Simulation summary

Al_{Si}-V_{O} in zircon-type ZrSiO4 (charge 0, spin 1/2, about Cs symmetry, nucleus: Zr with 7 O at 2.09 to 2.23 Å, 3.07 Å from the atom with the most spin) was studied in PBEsol on HSE06 geometries (remark: the isotropic part is numerically unsure by about 3 MHz; the isotropic part lacks core polarization), where its isotropic ⁹¹Zr HFCC equals -4.48 MHz.

Within HISS, Ta on Hf's site next to interstitial H in HfZrO4 (Pc) (net spin 1 μB at charge +1 and 0 μB at charge 0, in a metastable form at charge +1) (remark: one charge is never the lowest (negative U); a lower electronic state was found; such values missed their lab check) is found to have a structural relaxation energy of the q = +1 state from the atomic positions of the q = 0 state of 2.83 eV and a structural relaxation energy of the q = 0 state from the atomic positions of the q = +1 state of 3.22 eV.

Within binary-encounter-Bethe (BEB) theory on G0W0 levels//ωB97X-D3(BJ), gaseous 1,4-C6H4F2 (name: 1,4-difluorobenzene) (remark: not checked against measurements) is found to have an ionization rate constant Kiz for Maxwellian electrons at Te = 2 eV of 3.1e-16 m³/s, an ionization rate constant Kiz for Maxwellian electrons at Te = 3 eV of 2.4e-15 m³/s, an ionization rate constant Kiz for Maxwellian electrons at Te = 5 eV of 1.6e-14 m³/s and an ionization rate constant Kiz for Maxwellian electrons at Te = 10 eV of 8.7e-14 m³/s.

Within r2SCAN on r2SCAN+rVV10 geometries, a surface Si atom (bonded to 2 H and 2 Si; 0.2 Å above the adsorbate-free surface's top heavy atom) beside reacted ClF3 (split into Cl (on Si) and 3 × F (on Si)) on Si(110):H with a single H on every topmost Si atom (coverage 0.80 per nm²) (remark: other products may be lower) is found to have a net Bader charge of the silicon atom in the ground state of 1.33 e and a Q_Bader of Si (final state, incl. core-hole charge) of 0.06 e.

Within rev-vdW-DF2, subsurface H interstitial in Ni-terminated δ-Ni2Si(100) (axes b < a < c, the most weakly bound atom of an adsorbed layer of 9.6 H atoms/nm² (5 per cell), with the others left on the surface, most stable site up to 2.15 Å deep) is found to have a lowest of the three vibrational frequencies of H (host atoms fixed) of 451 cm-1, a middle of three vibrational eigenfrequencies with only the H atom free to move of 882 cm-1 and a H vib. freq. (fixed host, max. of 3 modes) of 1107 cm-1.

Ru on Zr's site in monoclinic ZrO2 (P21/c) (charge +1, spin 3/2, about C1 symmetry, nucleus: O with 1 Ru at 1.87 Å and 2 Zr at 2.15 to 2.23 Å, 1.87 Å from the atom with the most spin) was studied in DFT-HSE06, where its ¹⁷O Fermi contact term equals -6.17 MHz, its ¹⁷O anisotropic HFCC A_aniso (A∥ = A_iso + 2A_aniso) equals 6.60 MHz, its ¹⁷O quadrupolar coupling constant CQ equals -4.67 MHz, its η_EFG equals 0.23, its net spin within the atom's Voronoi cell equals 0.206 electrons and its PAW-sphere s spin population of the atom equals 0.003 electrons.

Within HSE06 on r2SCAN+rVV10 geometries, antipolar Pbca-Hf0.5Zr0.5O2 with 12.5% of the host cations replaced by aluminum and 6.25% by molybdenum (stress-free, one quasi-random Hf13Zr13Al4Mo2O64 cell) (remark: not checked against measurements) is found to have a calculated band-gap energy (counting any defect levels) of 3.15 eV.

A random distribution of Mg on the W sublattice of W (Im-3m, #229) (6.0 per 100 lattice sites) was studied in DFT-PBEsol, where its RMS atomic displacement from lattice sites equals 0.04 Å and its largest eigenvalue of the strain tensor relative to the volume-matched perfect crystal, in any cell, accurate to within 2 points equals 0.1 %.

Within DFT-r2SCAN, N substituting for C at an undissociated screw dislocation in SiC (F-43m, #216) (Burgers vector 1/2⟨110⟩, line along ⟨110⟩, core structure: glide set, reconstructed with a double period, one defect per 12.3 Å of line) (remark: not checked against measurements) is found to have an ε(+1/0) − E_VBM,bulk at the core of 0.81 eV.

the gas-phase dissociative ionization e⁻ + TeCl(NHtBu) → Te(NHtBu) + Cl⁺ + 2 e⁻ was studied in PBE0-D3(BJ)//ωB97X-D3(BJ) (remark: not checked against measurements), where its Eth (thermochemical, 0 K) equals 15.76 eV.

antipolar Pbca-HfO2 with 6.25% of the host cations replaced by barium and 12.5% by niobium (stress-free, one quasi-random Hf26Nb4Ba2O64 cell) was studied in DFT-r2SCAN (remark: not checked against measurements), where its energy relative to the polar orthorhombic Pca2_1 phase equals -16.9 meV per formula unit.

Within DFT-r2SCAN, C on Al's site next to Hf on Al's site in alpha-Al2O3 (R-3c) (in its lowest form at each charge) (remark: not checked against measurements) is found to have a V_rel (q = +2, EF = VBM) of 13.2 Å^3, a V_rel (q = +2, EF = CBM) of 29.1 Å^3, a dΔE_f/dε for (001) in-plane biaxial strain (positive in tension), q = +2, εF = 0 at the VBM of -94 meV/% and a formation energy change per unit tensile strain under [100] uniaxial stress, q = +2, EF at the valence band maximum of -33 meV/%.

Within HSE06 (partly with r2SCAN force constants) + T-matrix, the point defect Fe_{i} in m-HfO2 (charge +3, 3 unpaired electrons) (remark: not checked against measurements; the defect's scattering is probably a little low; a charged defect's resonance can depend on the cell's size; leaves out scattering by the defect's spin or reorientation; the host's anharmonic force constants fit less well than usual) is found to have a frequency of the lowest phonon-scattering resonance, sharp or broad, determined from scattering phase shifts of 4.6 THz.

Within a mean-field microkinetic model on r2SCAN+rVV10//rev-vdW-DF2 (worse than guessing on published processes), thermal ALD of IrAl on Al/Ir-terminated IrAl(110) using IrF6, Al(CH3)3 and H2 in sequence (doses: 10 Pa for 2 s then 100 Pa for 10 s then 100 Pa for 10 s, with 5 s purges) (remark: this model missed its lab check; some by-products' volatility is assumed; saturation is unsure, as dense layers rebuild the surface; no growth of IrAl, with solid AlF3 favoured; that may be false, as this functional puts deposition too far uphill) is found to have a net growth per cycle (GPC) of Ir at 100 °C of 0.0081 atoms/nm².

the gas-phase dissociative electron attachment e⁻ + PtCl2(PMe3) → PtCl(PMe3) + Cl⁻ was studied in B2GP-PLYP-D3(BJ)//ωB97X-D3(BJ) (remark: not checked against measurements; includes a large, rough spin-orbit shift), where its Eth (thermochemical, 0 K) equals 0.03 eV.

Within HSE06-D3(BJ)//r2SCAN+rVV10, the reaction N-InMe2* + N2H4 → N-InMe(NHNH2)* + CH4 (co-reactant's ligand exchange; following N-H* + InMe3 → N-InMe2* + CH4; the grafted In is bonded to one N and two NH2 of the surface) on β-Si3N4(0001) with 6.0 NH2 and 6.0 NH per nm² (1.50 nm² cell) (remark: not checked against measurements; includes a rearrangement of the surface; other bonds change too) is found to have a ΔE_ads of the pre-reaction complex (negative when bound) of -0.69 eV.

Within r2SCAN+rVV10, the band of the symmetric Ta-Cl stretch of Cl bonded to Ru and Ta (mixed with the Ru-Cl stretch of Cl bonded to Ru and Ta; one mode per cell) at the reacting site after the step TaCl5 → TaCl4* + Cl* on pristine Ru(0001) (1.0 nm² cell) (remark: not checked against measurements; the product may have lower forms) is found to have an out-of-plane IR intensity per cell of 0.4 km/mol.

nickel interstitial in amorphous Zn2SiO4 (charge +3, Fermi level at mid-gap, mean over cells' lowest sites) was studied in DFT-r2SCAN (remark: not checked against measurements; a learned potential made the glass), where its insertion energy relative to bulk Ni equals 1.35 eV and its formation energy with μ_Ni set to the energy of an isolated Ni atom equals -3.24 eV.

a single Nb atom on free-standing graphene with a divacancy co-doped by N and O alternating over its 4 rim sites was studied in r2SCAN+rVV10 (remark: this method missed its lab check), where its adsorption energy at the most stable site, relative to the isolated atom (positive = bound) equals 6.51 eV, its saddle-point energy for passing through, measured from the free-atom limit equals -3.63 eV, its energy at the most stable site relative to bulk Nb equals 0.25 eV, its energy of the penetration transition state referenced to bulk Nb equals 3.13 eV, its energy of the most strongly bound site measured from the adatom state on the pristine sheet equals -5.27 eV and its energy change from an adatom on the pristine sheet to the transition state for crossing the sheet equals -2.39 eV.

a single zinc atom substituted into the copper lattice 1.8 Å beneath the (100) face was studied in rev-vdW-DF2 (remark: this method missed its lab check on pure metals), where its substitution energy E_sub (Zn on the Cu site, elemental solid reference states) equals -0.20 eV and its impurity segregation energy, E(this site) − E(same site type 5.4 Å deep) equals 0.04 eV.

Within PBEsol on rescaled r2SCAN geometries (VASP), In substituting for Au at the (111) coherent twin boundary in Au (Fm-3m, #225) (relative to its site in the bulk) (remark: not checked against measurements) is found to have a site energy ΔE in a hexagonal (ABA) stacking environment, 0.0 Å from the central plane of the planar defect of -0.049 eV and a site energy at 2.4 Å from the fault center (cubic stacking) of -0.037 eV.

Within DFT-HSE06, missing O atom near the interface of a GeO2 film on Ge(111) (2.3 Å into the amorphous GeO2 from interface 1, at a site bonded to 2 Ge) (remark: one site in one model; this method missed its lab check) is found to have an effective Hubbard correlation energy U of the defect at charge +1 of -0.44 eV.

CHCCHCO adsorbed on RuAl(110) exposing both Al and Ru atoms was studied in rev-vdW-DF2, where its shortest C–Ru bond length between adsorbate and surface equals 2.04 Å, its shortest C–Al bond length between adsorbate and surface equals 2.21 Å, its shortest O–Al bond length between adsorbate and surface equals 1.90 Å, its longest carbon-hydrogen bond length in the adsorbate equals 1.10 Å, its length of the longest C-C bond within the adsorbed species equals 1.43 Å and its d_C–O of the adsorbed species equals 1.34 Å.

the reaction Mo(PhEt)2* → Mo(PhEt)* + PhEt* on Mo(110) precovered with 9.1 H per nm² (1.75 nm² cell, PhEt: ethylbenzene) was studied in harmonic transition-state theory on r2SCAN+rVV10//rev-vdW-DF2 (remark: the same calculation in rev-vdW-DF2 missed its lab check on clean surfaces' barriers; the path may rise further; only an estimate, as no saddle converged; may be too fast, as any rise to the separated fragments isn't counted), where its log10 k_fwd (s⁻¹) at 200 °C equals 1.1, its log10 k_fwd (s⁻¹) at 300 °C equals 3.2 and its log10 k_fwd (s⁻¹) at 400 °C equals 4.6.